Relaxed structures from a DFT study of these cases:
- a Si dangling bond (backed by three N) with added SH near the interface of Si3N4 on the polar faces of GaN
- a Si dangling bond (backed by three N) near the interface of Si3N4 on the polar faces of GaN

They can include metastable forms and reference structures, such as a clean host or a free molecule. Learned potentials proposed many of the starting structures, and made any amorphous part.

A periodic cell (Ga75H21N146SSi50, charge +1, net moment 1 μB), relaxed in HSE06:
293
Lattice="11.4786 0 0 -0.4415 11.4701 0 -0.2932 -0.2245 23.9293" pbc="T T T"
H 7.303 10.245 0.024
N 10.167 1.23 0.446
N 0.033 6.625 0.533
N 9.191 4.4 0.688
N 6.997 1.958 0.802
N 3.841 2.693 0.844
N 0.773 3.563 0.83
N 6.156 4.95 0.802
N 10.545 9.63 0.795
N 4.307 11.069 0.769
N 1.691 0.423 0.853
N 3.072 5.766 0.882
N 8.311 7.354 0.944
N 2.175 8.851 0.851
N 5.277 8.097 0.996
N 7.435 10.392 1.011
Ga 8.745 2.489 1.269
Ga 9.244 10.969 1.333
Ga 6.538 0.253 1.442
Ga 0.413 1.675 1.366
Ga 10.965 4.869 1.423
Ga 1.79 7.021 1.371
Ga 10.145 7.837 1.366
Ga 0.845 10.176 1.406
Ga 3.378 0.88 1.47
Ga 5.687 3.129 1.461
Ga 2.591 4.074 1.476
Ga 7.873 5.56 1.488
Ga 4.756 6.263 1.454
Ga 3.91 9.345 1.543
Ga 7.024 8.618 1.611
N 0.361 1.738 3.338
N 8.8 2.5 3.274
N 10.973 4.827 3.338
N 10.114 7.841 3.322
N 9.226 10.935 3.306
N 6.539 0.188 3.397
N 3.481 0.94 3.412
N 5.658 3.248 3.393
N 2.576 3.995 3.413
N 7.883 5.545 3.396
N 4.823 6.307 3.407
N 1.698 7.082 3.354
N 3.909 9.364 3.449
N 0.818 10.118 3.373
N 7.017 8.61 3.502
Ga 1.685 0.446 3.999
Ga 10.1 1.233 4.001
Ga 7.021 1.982 3.976
Ga 3.899 2.725 4.046
Ga 0.808 3.504 4.006
Ga 9.22 4.26 3.995
Ga 6.11 5.022 4.041
Ga 3.026 5.799 3.998
Ga -0.045 6.595 4.026
Ga 8.364 7.329 4.043
Ga 2.12 8.855 4.041
Ga 10.535 9.643 3.99
Ga 7.464 10.429 4.027
Ga 5.235 8.08 4.079
Ga 4.352 11.157 4.077
N 7.012 1.981 5.939
N 9.219 4.269 5.939
N 10.53 9.643 5.944
N 1.691 0.454 5.966
N 10.097 1.22 5.96
N 3.903 2.738 5.988
N 0.812 3.507 5.957
N 6.12 5.027 5.974
N 3.024 5.8 5.955
N -0.063 6.577 5.968
N 8.349 7.338 5.974
N 5.23 8.091 6.006
N 2.13 8.87 5.982
N 7.457 10.414 5.972
N 4.348 11.158 6.012
Ga 6.563 0.205 6.615
Ga 3.447 0.961 6.633
Ga 0.383 1.728 6.63
Ga 8.768 2.488 6.594
Ga 5.676 3.237 6.601
Ga 2.578 4.02 6.609
Ga 10.983 4.784 6.598
Ga 7.889 5.547 6.576
Ga 4.786 6.294 6.61
Ga 1.714 7.08 6.604
Ga 10.109 7.874 6.612
Ga 7.008 8.621 6.587
Ga 3.896 9.367 6.621
Ga 0.81 10.149 6.63
Ga 9.22 10.909 6.62
N 8.76 2.494 8.542
N 5.668 3.233 8.549
N 10.993 4.788 8.547
N 7.881 5.561 8.508
N 1.717 7.085 8.541
N 6.998 8.625 8.527
N 6.549 0.192 8.57
N 3.446 0.964 8.583
N 0.39 1.726 8.6
N 2.578 4.016 8.563
N 4.788 6.285 8.553
N 10.111 7.902 8.557
N 3.892 9.354 8.557
N 0.817 10.148 8.597
N 9.216 10.908 8.576
Ga 9.207 4.297 9.132
Ga -0.054 6.598 9.142
Ga 8.335 7.352 9.124
Ga 5.235 8.079 9.143
Ga 10.088 1.226 9.198
Ga 6.995 1.978 9.192
Ga 3.897 2.748 9.22
Ga 0.834 3.512 9.244
Ga 6.129 5.014 9.159
Ga 3.013 5.797 9.203
Ga 2.133 8.856 9.223
Ga 7.445 10.395 9.192
Ga 4.318 11.138 9.179
Ga 1.707 0.441 9.287
Ga 10.547 9.677 9.287
N 8.342 7.375 11.038
N 10.064 1.243 11.136
N 9.198 4.337 11.054
N 6.14 4.982 11.108
N 3.003 5.801 11.148
N -0.062 6.632 11.06
N 5.244 8.044 11.079
N 4.277 11.089 11.114
N 6.992 1.961 11.157
N 3.895 2.757 11.175
N 0.827 3.528 11.239
N 2.142 8.83 11.179
N 7.43 10.392 11.159
N 1.719 0.429 11.27
N 10.553 9.742 11.317
Ga 10.958 4.865 11.65
Ga 6.476 0.155 11.706
Ga 8.773 2.562 11.696
Ga 7.87 5.62 11.71
Ga 4.796 6.248 11.701
Ga 10.089 7.896 11.727
Ga 6.996 8.585 11.7
Ga 3.928 9.278 11.742
Ga 0.351 1.713 11.848
Ga 5.667 3.218 11.77
Ga 1.671 7.05 11.813
Ga 3.494 0.963 11.858
Ga 2.601 4.052 11.92
Ga 9.127 11 11.858
Ga 0.925 10.104 12
H 0.206 1.523 13.393
N 6.099 0.005 13.538
H 3.785 1.132 13.451
N 8.943 2.949 13.548
N 10.79 5.195 13.584
N 8.078 5.768 13.625
N 5.009 6.09 13.598
N 9.988 7.812 13.624
N 6.975 8.271 13.591
N 1.389 7.128 13.737
N 4.05 8.671 13.737
N 2.941 4.272 13.803
N 9.018 0.003 13.934
N 5.568 3.13 13.868
H -0.021 4.534 14.003
N 1.56 9.816 13.951
H 6.537 3.381 14.093
Si 9.149 4.57 14.072
Si 8.393 7.407 14.135
H 4.259 9.605 14.117
Si 5.487 7.599 14.181
Si 4.546 4.64 14.35
Si -0.23 6.832 14.254
H 0.444 2.661 14.452
Si 2.371 8.338 14.466
H 9.313 10.977 14.483
Si 5.586 1.333 14.554
Si 6.952 11.187 14.604
Si 8.828 1.716 14.707
N 0.548 3.394 15.157
Si 0.89 10.601 15.241
N 7.244 1.375 15.274
Si 2.168 3.906 15.269
N 1.519 0.807 15.505
N 9.197 4.325 15.74
N 10.667 10.652 15.666
N 8.461 7.851 15.841
N 4.648 0.469 15.891
N 10.089 1.837 15.912
N 3.356 2.747 15.861
N 5.686 7.643 15.895
N 6.575 10.173 15.901
N -0.402 6.777 16.007
N 4.702 4.829 16.084
Si 10.605 3.459 16.16
N 2.789 8.038 16.158
Si -0.103 0.808 16.27
Si 3.016 1.178 16.274
H 9.044 5.117 16.347
N 1.943 5.235 16.422
Si 7.033 8.591 16.402
Si 9.792 7.577 16.884
Si 4.364 7.936 16.872
N 1.277 10.03 16.881
Si 5.261 10.861 16.882
H 6.407 2.031 17.027
Si 4.541 3.337 16.969
Si 0.478 5.749 17.144
Si 3.446 5.386 17.194
Si -0.373 10.197 17.282
N 4.233 9.582 17.497
N 11.057 4.212 17.605
Si 2.498 9.164 17.574
N 5.699 2.349 17.695
H 6.774 6.01 17.844
N 2.591 1.361 17.924
N 10.291 8.912 17.922
N -0.147 0.313 17.994
N 6.848 0.117 18.141
N 9.369 6.428 18.079
N 4.049 6.704 18.074
N 7.107 8.785 18.116
N 3.546 4.008 18.228
H 2.034 0.627 18.334
H 8.817 2.125 18.525
N 0.564 6.752 18.574
Si 7.904 5.984 18.788
Si 7.383 10.375 18.846
Si 2.675 2.732 18.935
Si 10.074 3.882 19.039
Si 5.904 1.257 19.102
N 9.643 2.204 19.114
N 8.36 4.426 19.347
N 2.084 8.846 19.308
Si 10.371 0.685 19.411
Si 10.536 6.509 19.36
N 8.98 10.678 19.49
Si 6.505 8.159 19.648
Si 10.1 9.297 19.617
Si 4.201 6.358 19.79
N 4.974 -0.052 19.922
Si 1.551 7.281 19.915
N 1.294 3.039 19.955
N 3.786 2.285 20.142
N 10.914 4.979 20.07
N 4.872 8.011 20.132
N 5.383 4.912 20.171
N 2.524 5.881 20.233
N 7.46 6.868 20.227
N 6.378 2.482 20.323
N 9.87 7.775 20.304
N 6.648 9.775 20.284
Si 7.175 3.976 20.45
N 2.124 0.314 20.486
Si 1.105 4.663 20.598
N -0.04 9.882 20.579
Si 1.702 10.059 20.552
Si 4.782 9.769 20.746
Si 3.757 0.707 20.793
Si 4.887 3.319 20.768
Si 1.126 1.602 21.039
N 10.986 0.94 21.129
H -0.396 10.694 21.096
N 0.67 7.365 21.54
Si 8.675 7.365 21.451
H 0.128 8.227 21.502
N 3.138 9.886 21.624
Si 7.245 10.086 21.895
N 8.372 0.262 22.168
N 7.366 4.26 22.184
H 6.08 7.109 22.204
N 0.77 4.829 22.31
S 4.962 6.369 22.323
N 8.133 8.702 22.317
N 4.553 3.537 22.433
N 9.529 6.017 22.352
N 5.518 10.128 22.366
N 4.058 0.896 22.469
Si 9.813 1.245 22.511
N 1.677 2.295 22.528
N 10.127 3.027 22.524
H 7.594 0.769 22.605
Si -0.175 6.233 22.641
Si 8.995 4.387 22.854
Si 4.042 10.79 22.946
Si 0.387 3.351 23.041
Si 5.827 4.526 23.029
Si 3.408 2.343 23.06
H 10.198 9.396 23.706
H 1.946 8.636 23.761
H 7.972 7.298 23.866
H 4.999 7.967 23.914

A periodic cell (Ga75H21N146SSi50, charge +5, net moment 1 μB), relaxed in HSE06:
293
Lattice="11.4786 0 0 -0.4415 11.4701 0 -0.2932 -0.2245 23.9293" pbc="T T T"
N 10.187 1.257 0.478
N 0.079 6.652 0.54
N 6.987 2.227 0.58
N 9.316 4.404 0.709
N 6.323 4.849 0.678
N 4.334 11.098 0.741
N 1.715 0.453 0.801
N 3.909 2.725 0.823
N 3.136 5.777 0.798
N 5.339 8.076 0.814
N 2.223 8.875 0.801
N 10.576 9.658 0.783
N 0.871 3.592 0.855
N 8.354 7.371 0.937
N 7.467 10.47 0.967
Ga 6.54 0.309 1.329
Ga 8.841 2.548 1.298
Ga 4.949 6.236 1.299
Ga 0.46 1.695 1.391
Ga 1.799 7.096 1.39
Ga 10.173 7.873 1.38
Ga 0.882 10.206 1.388
Ga 9.288 10.986 1.368
Ga 3.393 0.893 1.455
Ga 2.637 4.029 1.514
Ga 11.055 4.898 1.458
Ga 7.946 5.568 1.468
Ga 7.05 8.653 1.545
Ga 3.979 9.33 1.473
Ga 5.628 3.23 1.623
N 8.808 2.515 3.245
N 6.571 0.264 3.277
N 0.393 1.764 3.337
N 4.863 6.303 3.264
N 1.754 7.086 3.316
N 10.155 7.863 3.314
N 0.854 10.137 3.343
N 9.26 10.958 3.307
N 3.501 0.969 3.385
N 2.627 4.03 3.403
N 11.017 4.845 3.352
N 7.922 5.567 3.375
N 7.037 8.64 3.433
N 3.956 9.376 3.374
N 5.684 3.267 3.468
Ga 1.712 0.457 4.006
Ga 10.13 1.252 4.008
Ga 7.057 1.996 4.015
Ga 0.842 3.527 4.026
Ga 9.249 4.29 3.999
Ga 6.155 5.073 4.043
Ga 3.087 5.826 4.003
Ga -0.009 6.618 4.032
Ga 8.391 7.363 4.021
Ga 5.268 8.087 4.023
Ga 2.166 8.884 4.015
Ga 10.572 9.663 3.995
Ga 7.48 10.459 3.984
Ga 4.387 11.178 4.022
Ga 3.908 2.729 4.09
N 10.111 1.245 5.947
N 7.029 1.997 5.941
N 9.233 4.286 5.928
N 3.049 5.822 5.937
N 8.362 7.363 5.946
N 5.243 8.098 5.948
N 2.148 8.887 5.947
N 10.547 9.665 5.933
N 7.461 10.438 5.923
N 1.706 0.469 5.956
N 3.913 2.755 6.001
N 0.834 3.526 5.957
N 6.131 5.056 5.959
N -0.041 6.6 5.957
N 4.369 11.175 5.957
Ga 6.573 0.215 6.608
Ga 3.463 0.965 6.626
Ga 0.398 1.743 6.631
Ga 8.786 2.508 6.603
Ga 5.692 3.263 6.601
Ga 2.591 4.044 6.619
Ga 10.997 4.806 6.596
Ga 7.905 5.574 6.569
Ga 4.803 6.321 6.612
Ga 1.731 7.105 6.599
Ga 10.119 7.895 6.603
Ga 7.016 8.642 6.559
Ga 3.915 9.382 6.589
Ga 0.825 10.163 6.625
Ga 9.226 10.927 6.603
N 8.759 2.509 8.54
N 5.669 3.252 8.542
N 10.986 4.807 8.539
N 7.878 5.58 8.497
N 4.782 6.305 8.548
N 1.713 7.103 8.534
N 10.104 7.918 8.544
N 6.99 8.641 8.498
N 3.888 9.369 8.527
N 6.545 0.205 8.554
N 3.446 0.976 8.572
N 0.388 1.739 8.595
N 2.575 4.035 8.568
N 0.816 10.164 8.588
N 9.211 10.924 8.557
Ga 9.199 4.313 9.126
Ga 6.127 5.035 9.147
Ga -0.064 6.618 9.136
Ga 8.328 7.373 9.112
Ga 5.23 8.102 9.13
Ga 10.084 1.238 9.194
Ga 6.994 1.988 9.183
Ga 3.899 2.759 9.194
Ga 0.818 3.527 9.226
Ga 3.005 5.82 9.194
Ga 2.128 8.875 9.214
Ga 7.442 10.405 9.174
Ga 4.317 11.147 9.159
Ga 1.703 0.456 9.279
Ga 10.54 9.692 9.271
N 8.316 7.392 11.03
N 10.05 1.255 11.138
N 9.173 4.345 11.051
N 6.116 5.001 11.099
N -0.092 6.649 11.058
N 5.217 8.06 11.07
N 7.414 10.399 11.143
N 4.26 11.099 11.096
N 6.974 1.967 11.153
N 3.884 2.765 11.17
N 0.798 3.543 11.231
N 2.974 5.814 11.159
N 2.114 8.846 11.18
N 1.707 0.448 11.276
N 10.53 9.754 11.307
Ga 10.925 4.885 11.639
Ga 6.464 0.155 11.686
Ga 8.755 2.57 11.695
Ga 5.663 3.236 11.742
Ga 7.85 5.636 11.689
Ga 4.777 6.265 11.675
Ga 10.057 7.915 11.725
Ga 6.97 8.6 11.691
Ga 3.9 9.292 11.727
Ga 3.49 0.963 11.821
Ga 0.33 1.726 11.846
Ga 2.576 4.045 11.813
Ga 1.631 7.071 11.808
Ga 9.108 11.009 11.84
Ga 0.887 10.122 11.989
H 3.871 1.182 13.45
H 0.203 1.576 13.401
N 6.061 -0.042 13.513
N 8.889 2.955 13.56
N 10.725 5.208 13.58
N 8.006 5.772 13.617
N 4.917 6.11 13.592
N 9.927 7.824 13.632
N 6.914 8.277 13.589
N 3.976 8.691 13.734
N 2.936 4.266 13.842
N 1.34 7.112 13.753
N 8.974 0.014 13.939
N 5.542 3.148 13.863
H -0.089 4.546 13.99
N 1.458 9.833 13.975
H 6.523 3.361 14.077
Si 9.082 4.58 14.063
Si 8.33 7.406 14.128
H 4.193 9.63 14.1
Si 5.414 7.632 14.166
Si -0.301 6.836 14.257
Si 4.611 4.654 14.377
Si 5.506 1.296 14.486
H 0.389 2.695 14.455
Si 2.293 8.368 14.459
H 9.266 10.988 14.487
Si 6.907 11.169 14.591
Si 8.754 1.713 14.706
N 0.476 3.427 15.17
N 7.164 1.359 15.253
Si 2.068 3.949 15.347
Si 0.797 10.622 15.271
N 1.44 0.834 15.549
N 9.129 4.365 15.745
N 10.574 10.695 15.715
N 3.281 2.796 15.824
N 4.571 0.476 15.856
N 5.598 7.641 15.886
N 8.382 7.817 15.853
N 6.519 10.151 15.894
N 9.995 1.869 15.956
N 10.984 6.763 16.032
N 4.699 4.847 16.095
Si 10.518 3.488 16.158
N 2.692 8.088 16.153
Si -0.187 0.847 16.304
Si 2.961 1.203 16.264
H 8.966 5.17 16.327
N 1.899 5.281 16.447
Si 6.956 8.565 16.393
Si 4.272 7.986 16.836
Si 5.199 10.862 16.836
Si 9.688 7.555 16.917
N 1.174 10.07 16.928
H 6.343 2.01 16.952
Si 4.513 3.355 16.955
Si 3.431 5.416 17.186
Si 0.422 5.794 17.158
Si -0.48 10.227 17.32
N 4.165 9.612 17.488
N 5.639 2.315 17.639
N 11.021 4.183 17.627
Si 2.422 9.205 17.569
N 2.597 1.427 17.934
N 10.185 8.919 17.944
H 6.649 5.772 17.985
N 3.966 6.763 18.043
N 6.822 0.08 18.106
N 11.209 0.376 18.052
N 9.231 6.402 18.148
N 7.056 8.725 18.132
N 3.543 4.051 18.216
H 2.024 0.697 18.333
H 8.866 2.093 18.572
N 0.44 6.809 18.577
Si 7.34 10.343 18.836
Si 7.826 5.779 18.862
Si 5.855 1.206 19.023
Si 2.719 2.782 18.97
Si 10.14 3.92 19.081
N 2.036 8.876 19.308
N 9.425 2.182 19.436
Si 10.444 6.507 19.39
Si 10.34 0.623 19.541
N 8.453 4.337 19.467
Si 6.397 8.17 19.642
Si 10.041 9.289 19.64
N 8.922 10.653 19.563
Si 4.005 6.464 19.742
N 4.933 -0.067 19.888
Si 1.419 7.357 19.915
N 1.321 3.08 19.981
N 10.942 5.006 20.117
N 3.901 2.396 20.152
N 6.46 2.393 20.198
N 2.396 5.966 20.219
N 4.783 8.02 20.167
N 5.119 5.187 20.337
N 9.732 7.768 20.313
N 6.615 9.753 20.285
N 7.297 6.751 20.375
N 2.155 0.366 20.477
Si 7.949 3.071 20.495
Si 1.132 4.713 20.618
N -0.062 9.888 20.564
Si 1.697 10.101 20.551
Si 5.108 3.423 20.718
Si 3.795 0.792 20.764
Si 4.724 9.773 20.753
Si 1.171 1.639 21.061
N 11.032 0.924 21.185
H -0.43 10.641 21.154
S 6.158 5.92 21.444
N 0.582 7.42 21.553
Si 8.695 7.373 21.578
H 0.066 8.298 21.567
N 3.101 9.862 21.644
Si 7.225 10.092 21.885
N 8.422 0.277 22.166
N 7.808 3.487 22.216
N 5.505 10.141 22.348
N 4.092 0.875 22.444
N 4.906 3.375 22.436
N 0.859 4.896 22.35
N 9.527 5.973 22.382
N 8.126 8.725 22.356
N 1.826 2.363 22.513
Si 9.899 1.234 22.58
N 10.379 3 22.556
H 7.667 0.762 22.655
Si -0.163 6.258 22.667
Si 9.201 4.271 22.89
Si 4.021 10.775 22.921
Si 3.551 2.352 23.023
Si 0.552 3.382 23.072
Si 6.385 3.379 23.319
H 2.743 5.494 23.713
H 5.111 7.967 23.73
H 1.965 8.657 23.71
H 10.217 9.429 23.695
H 7.994 7.285 23.861
H 7.176 10.045 23.912
